| Compound | Space group | Case | Functional | Remark | Result |
|---|---|---|---|---|---|
| NaGeO6I | P312 | ε_biax = -3% in the (0001) plane | LDA | without LO-TO splitting | maximum zone-center phonon frequency (no LO-TO splitting) 699 cm-1 |
| MgTiAuLi | F-43m | - | PET-MAD-S 1.6 (machine-learned potential) | without LO-TO splitting | maximum zone-center phonon frequency (no LO-TO splitting) 365 cm-1 |
| Na2AgNbO4 | I-42m | - | r²SCAN+D3(BJ) | - | calculated band gap 2.24 eV |
| Mg2Pt6C | Fm-3m | cell parameters taken from Mg2Rh6C | PBEsol | - | D(E) averaged from about 0.2 eV below to about 0.2 eV above EF 0.134 states/eV per atom |
| Ta3W5 | Im-3m | - | LDA | - | bulk modulus B 291 GPa |
| dicobalt nitride (Co2N) | Pnnm | +5.4% [010]/[100] shear strain | r2SCAN | - | calculated band gap 0.00 eV |
| Cs3SbTe3 | R3m | - | MACE-MPA-0 (machine-learned potential) | without LO-TO splitting | maximum zone-center phonon frequency (no LO-TO splitting) 150 cm-1 |
| Rh2CuAl4 | P4/mmm | - | PET-MAD-S 1.6 (machine-learned potential) | - | elastic stiffness coefficient c44 66.33 GPa; Voigt-Reuss-Hill Poisson ratio ν_VRH 0.338; vL (polycrystal) 5.790 km s⁻¹; transverse acoustic velocity vT in polycrystalline form 2.864 km s⁻¹; θD from the mean sound velocity 391.8 K |
| Nb2Mo2CN3 | P3m1 | - | r²SCAN+SOC | - | D(E) averaged from about 0.2 eV below to about 0.2 eV above EF 0.264 states/eV per atom |
| BaCuInSn | R3m | cell parameters taken from BaPdInSn | r2SCAN | - | basal-plane ρλ 28.84 10⁻¹⁶ Ω m²; ρ0 × λ (∥ c) 60.02 10⁻¹⁶ Ω m² |
| RhPt2Ge2 | P-3m1 | - | HSE06 | - | mean atomic volume 16.4 A^3/atom |
| TaNbMoSi6 | P2 | - | HSE06 | - | D(E) averaged from about 0.2 eV below to about 0.2 eV above EF 0.194 states/eV per atom |
| MgZn2SSe2 | Cm | - | PET-MAD-S 1.6 (machine-learned potential) | without LO-TO splitting | maximum zone-center phonon frequency (no LO-TO splitting) 340 cm-1 |
| TaCu2Ga3 | P4/mmm | - | PET-OMat-S (machine-learned potential) | - | formation energy -0.03 eV atom⁻¹ |
| HgAl4As4Se | R3m | on the lattice of HgGa4As4Se | PET-OMAD-S+D3(BJ) (machine-learned potential) | - | wavenumber of the lowest-lying optical phonon at the Brillouin zone centre (negative if imaginary) 21.84 cm-1 |
| VGeS4 | I41md | - | LDA | doubtful: it includes the strain energy of another functional's geometry | formation energy -0.55 eV atom⁻¹ |